{"formula": "fluorinated α-Al2O3(0001) with 10.2 F/nm²", "case": "reaction Al(SCH3)* + 2 F* → Al vacancy + AlF2(SCH3)(g) at a top Al atom (originally bonded to 3 F and 3 O), restructured surface, 1.37 nm² supercell", "xc": "rev-vdW-DF2//r²SCAN+rVV10", "remark": "not checked against measurements; the surface has many rebuilt forms, and lower ones may exist", "etch product desorption energy [eV]": 4.80}